## Zn3MgS3Te (space group P3m1)
DFT-r2SCAN results
wavenumber of the lowest-lying optical phonon at the Brillouin zone centre (negative if imaginary): 40.35 1/cm

## Cs2TiCl6 (space group Fm-3m)
DFT-r2SCAN results
wavenumber of the lowest-lying optical phonon at the Brillouin zone centre (negative if imaginary): 53.14 1/cm
average κL at 300 K: 0.604 W m-1 K-1
Tr(κL)/3 at 300 K with zero isotopic mass variance: 0.609 W m-1 K-1

## ordered Sn0.5Ge1.5C (space group P3m1), pressure: 7.5 GPa
DFT-r2SCAN results
wavenumber of the lowest-lying optical phonon at the Brillouin zone centre (negative if imaginary): 62.18 1/cm

## AuSrAs (space group P-6m2)
DFT-r2SCAN results
wavenumber of the lowest-lying optical phonon at the Brillouin zone centre (negative if imaginary): 41.58 1/cm

## PtRu (space group P4/mmm), applied [100]–[001] shear of +4.5%
DFT-HSE06 results
wavenumber of the lowest-lying optical phonon at the Brillouin zone centre (negative if imaginary): 146.8 1/cm

## Rb2GeSeTe (space group P21/m)
PET-OMat-S (machine-learned potential) results
wavenumber of the lowest-lying optical phonon at the Brillouin zone centre (negative if imaginary): 25.43 1/cm

## HfPdAl2 (space group P4/mmm)
SevenNet-0 (machine-learned potential) results
wavenumber of the lowest-lying optical phonon at the Brillouin zone centre (negative if imaginary): 78.98 1/cm

## Al8CuTi2 (space group P4/mmm)
DFT-PBEsol results
wavenumber of the lowest-lying optical phonon at the Brillouin zone centre (negative if imaginary): 125.4 1/cm
ab-plane electron-phonon resistivity at 300 K: 26.71 μΩ cm
ρc (phonon-limited, 300 K): 31.27 μΩ cm
λe-ph: 0.424
electron mean free path (EMFP) at 300 K: 5.218 nm

## Zn2Mg2S3Te (space group Amm2), -3.6% axial strain in the [010] direction
DFT-r2SCAN results
wavenumber of the lowest-lying optical phonon at the Brillouin zone centre (negative if imaginary): 48.25 1/cm
average high-frequency dielectric constant: 5.075
direction-averaged n(0): 2.253

## Ga2Pt2SrBa (space group P-3m1)
DFT-PBEsol results
wavenumber of the lowest-lying optical phonon at the Brillouin zone centre (negative if imaginary): 50.80 1/cm
ab-plane electron-phonon resistivity at 300 K: 17.74 μΩ cm
ρc (phonon-limited, 300 K): 57.40 μΩ cm
λe-ph: 0.387
electron mean free path (EMFP) at 300 K: 7.847 nm

## WLiKO4 (space group I-4)
DFT (LDA) results
remark: doubtful: it relaxed to a cell whose proportions differ from the given one's by over 8%
wavenumber of the lowest-lying optical phonon at the Brillouin zone centre (negative if imaginary): 134.0 1/cm

## Cu2AgSbTe4 (space group I-42m), biaxially strained by -1.5% in the (110) plane
DFT-r2SCAN results
wavenumber of the lowest-lying optical phonon at the Brillouin zone centre (negative if imaginary): 35.03 1/cm

## FeSi2 (space group Fm-3m), +0.5% biaxial strain in the (111) plane
DFT-r2SCAN results
wavenumber of the lowest-lying optical phonon at the Brillouin zone centre (negative if imaginary): 304.4 1/cm

## ZrSe2Cl2 (space group P-1)
HSE06+D3 results
wavenumber of the lowest-lying optical phonon at the Brillouin zone centre (negative if imaginary): 62.28 1/cm

## CaAgSiGe2 (space group I4mm)
DFT-PBEsol results
wavenumber of the lowest-lying optical phonon at the Brillouin zone centre (negative if imaginary): 81.48 1/cm
ab-plane electron-phonon resistivity at 300 K: 19.68 μΩ cm
ρc (phonon-limited, 300 K): 117.9 μΩ cm
λe-ph: 0.751
electron mean free path (EMFP) at 300 K: 7.839 nm

## Hf3S (space group R-3c), constrained to the Ti3S lattice
PET-OMat-S (machine-learned potential) results
wavenumber of the lowest-lying optical phonon at the Brillouin zone centre (negative if imaginary): 68.04 1/cm

## In2Ir2La (space group I4/mmm)
DFT-PBEsol results
wavenumber of the lowest-lying optical phonon at the Brillouin zone centre (negative if imaginary): 31.00 1/cm

## RhV8 (space group I4/mmm)
DFT-r2SCAN results
wavenumber of the lowest-lying optical phonon at the Brillouin zone centre (negative if imaginary): 146.0 1/cm

## Rh2LaB2C (space group I4/mmm), constrained to the LaRh2B2N lattice
MACE-MPA-0 (machine-learned potential) results
wavenumber of the lowest-lying optical phonon at the Brillouin zone centre (negative if imaginary): 101.5 1/cm

## Al2Mg2S2Se3 (space group P-3m1)
rVV10 results
wavenumber of the lowest-lying optical phonon at the Brillouin zone centre (negative if imaginary): 38.49 1/cm

## Hg7Se6Te (space group R3m), constrained to the Cd7Se6Te lattice
DFT-r2SCAN results
wavenumber of the lowest-lying optical phonon at the Brillouin zone centre (negative if imaginary): 11.83 1/cm

## GaRhS (space group Pmn2_1), -2% axial strain in the [010] direction
PET-MAD-S 1.6 (machine-learned potential) results
wavenumber of the lowest-lying optical phonon at the Brillouin zone centre (negative if imaginary): 88.36 1/cm

## Gd2Mn2Si5Ge (space group Amm2)
DFT-PBEsol results
wavenumber of the lowest-lying optical phonon at the Brillouin zone centre (negative if imaginary): 90.00 1/cm

## Zn2SiO4 (space group Pbam)
rigid-ion Morse (force field) results
wavenumber of the lowest-lying optical phonon at the Brillouin zone centre (negative if imaginary): 98.88 1/cm

## RbB3S5 (space group P1)
DFT-r2SCAN results
wavenumber of the lowest-lying optical phonon at the Brillouin zone centre (negative if imaginary): 60.42 1/cm
average high-frequency dielectric constant: 3.899
direction-averaged n(0): 1.975

## BiVNbTi (space group I4/mmm), biaxially strained by +1% in the (100) plane
DFT-r2SCAN results
wavenumber of the lowest-lying optical phonon at the Brillouin zone centre (negative if imaginary): 72.20 1/cm

## RbKLi2Te2 (space group P4mm)
DFT-PBEsol results
wavenumber of the lowest-lying optical phonon at the Brillouin zone centre (negative if imaginary): 63.02 1/cm
average high-frequency dielectric constant: 4.615
direction-averaged n(0): 2.148
signed birefringence (nε − nω): -0.088

## AlCo2Fe2 (space group R-3m)
DFT-PBEsol results
wavenumber of the lowest-lying optical phonon at the Brillouin zone centre (negative if imaginary): 216.7 1/cm

## WTiS2Te2 (space group P-6m2)
rVV10 results
wavenumber of the lowest-lying optical phonon at the Brillouin zone centre (negative if imaginary): 29.65 1/cm

## LiKGeCl6 (space group F-43m)
DFT-r2SCAN results
wavenumber of the lowest-lying optical phonon at the Brillouin zone centre (negative if imaginary): -173.4 1/cm

## BaSrZnMoO6 (space group F-43m)
LDA+U results
wavenumber of the lowest-lying optical phonon at the Brillouin zone centre (negative if imaginary): -103.3 1/cm
average high-frequency dielectric constant: 5.197
direction-averaged n(0): 2.280
signed birefringence (nε − nω): 0.000

## Co9TiTa2 (space group P-3m1), biaxially strained by -3% in the (0001) plane
PET-MAD-S 1.6 (machine-learned potential) results
wavenumber of the lowest-lying optical phonon at the Brillouin zone centre (negative if imaginary): 117.5 1/cm